Calculated properties

| crystal | space group | system | method | ⁸⁷Sr quadrupole coupling e²Qq/h [MHz] | atomic spin population (Voronoi partitioning) [electrons] |
|---|---|---|---|---|---|
| monoclinic HfO2 | P2_1/c | Sr–Nb complex (SrHf–NbHf), charge -2, spin 1/2, about C1 symmetry, nucleus: Sr with 7 O at 2.29 to 2.47 Å, part of the defect, 3.31 Å from the atom with the most spin | r2SCAN on HSE06 geometries | 41.7 | 0.000 |